bare Pt(111), MoCl5 adsorbed on a full inhibitor layer of acetylacetone (enol) (bound by Hacac → C5H7O2* + ½ H2; 2.4 per nm²), less one molecule per cell,, 1.67 nm² cell / r2SCAN+rVV10 / shortest distance from the molecule's Cl to the surface's Pt 2.41 Å / shortest distance from the molecule's Mo to the surface's Pt 2.51 Å / vertical distance of the precursor's Mo above the undisturbed layer's highest heavy atom -1.0 Å / sum of the Bader net atomic charges over the adsorbed molecule -0.70 e